Calculated properties

Q: What does r2SCAN give for TlCrS2 (space group R3m)?
A: The Tl 6s orbital occupancy per atom is 1.8, the barycentre of the filled part of the Tl 6s band referenced to the valence band edge E$_v$ is -5.39 eV, the Tl 6p orbital occupancy per atom is 1.0, the Cr 3d orbital occupancy per atom is 4.7, the barycentre of the filled part of the Cr 3d band referenced to the valence band edge E$_v$ is -2.56 eV and the S 3p orbital occupancy per atom is 4.7.

Task: estimate the r2SCAN result for intermetallic Zr$_6$CuAl (space group I4/mmm).
Answer: Re ε$_r$ at 633 nm wavelength -6.3 and dielectric loss factor ε″ at 633 nm wavelength 20

Task: estimate the r2SCAN result for intermetallic TiPdAu$_4$ (space group P2$_1$/m).
Answer: avg. Bader vol. (Ti) 10.0 Å³, avg. Bader vol. (Pd) 16.2 Å³ and avg. Bader vol. (Au) 18.5 Å³

Q: What does r2SCAN+rVV10 give for (NH$_4$)$_2$HPO$_3$·H$_2$O (space group P2$_1$/c)?
A: The V$_{zz}$(P) is 0.44 ×10²¹ V/m² and the asymmetry parameter of the electric field gradient at P is 0.86.

Task: estimate the r2SCAN+U result for Ti$_5$O$_9$ (titanium oxide) (space group P1).
Answer: spin splitting between the valence band edges 2.78 eV and energy separation between the spin-up and spin-down conduction band minima 0.14 eV

Task: estimate the r2SCAN result for intermetallic SrAg$_5$Zn$_7$ (space group Imm2).
Answer: DOS at E$_F$ 0.39 per eV per atom

Q: What does r2SCAN give for Y12Ni5In (space group Immm)?
A: The volume per atom is 24.9 Å³/atom.

Task: estimate the r2SCAN+rVV10 result for K$_3$FeAs$_2$ (potassium iron arsenide) (space group Ibam).
Answer: effective mass of holes in the c direction 0.53 m_0, b-axis hole mass m$_h$,b 8.5 m_0 and m$_h$* (∥ a) 8.5 m_0

Task: estimate the r2SCAN+rVV10 result for Rb2LiDyBr6 (space group Fm-3m).
Answer: ⟨q$_{Bader}$⟩(Rb) 0.88 e, ⟨q$_{Bader}$⟩(Li) 0.91 e, ⟨q$_{Bader}$⟩(Dy) 2.01 e and ⟨q$_{Bader}$⟩(Br) -0.78 e

Q: What does r2SCAN+rVV10 give for Rb$_2$Th(SH)$_2$S$_2$ (space group C2/m)?
A: The V$_{zz}$(Rb) is 2.03 ×10²¹ V/m², the asymmetry parameter of the electric field gradient at Rb is 0.96, the unsigned quadrupole coupling constant (QCC) of Rb is 6.55 MHz, the maximum rubidium nuclear quadrupole resonance (NQR) frequency is 3.74 MHz, the V$_{zz}$(Th) is -23.1 ×10²¹ V/m² and the asymmetry parameter of the electric field gradient at Th is 0.35.

Q: What does r2SCAN give for intermetallic Zr$_2$AgAu (space group P4mm)?
A: The shear modulus of elasticity is 56.4 GPa, the elastic modulus is 147 GPa, the Poisson's ratio is 0.31, the density ρ is 10.1 g/cm^3, the hydrostatic bulk modulus is 127 GPa and the universal anisotropy index A^U is 0.61.

Q: What does r2SCAN+rVV10 give for C10H8N2O4S (space group P-1)?
A: The volume per atom is 10.0 Å³/atom.

Q: What does r2SCAN give for LiCaPO4 (space group P31c)?
A: The electron effective mass for density of states calculations is 0.60 m_0, the effective density of states in the conduction band at room temperature is 1.2e+19 per cm³, the E$_{CB2}$ − E$_{CB1}$ is 0.77 eV, the hole effective mass m$_h$* is 4.3 m_0, the hole DOS mass m$_{dh}$ is 6.3 m_0 and the N$_v$ at room temperature is 4e+20 per cm³.

Q: What does r2SCAN give for intermetallic Th$_2$Ru$_2$Tl (space group Cmmm)?
A: The Re ε$_r$ at 633 nm wavelength is 3.3 and the dielectric loss factor ε″ at 633 nm wavelength is 21.

Q: What does r2SCAN give for intermetallic Sr$_2$ZrPt$_4$Ga$_3$ (space group P$\bar{4}$m2)?
A: The ⟨q$_{Bader}$⟩(Sr) is 1.41 e, the ⟨q$_{Bader}$⟩(Zr) is 1.60 e, the ⟨q$_{Bader}$⟩(Pt) is -1.34 e and the ⟨q$_{Bader}$⟩(Ga) is 0.32 e.

Q: What does r2SCAN give for LiTcF5 (space group C2/c)?
A: The avg. Bader vol. (Li) is 3.1 Å³, the avg. Bader vol. (Tc) is 10.5 Å³ and the avg. Bader vol. (F) is 16.3 Å³.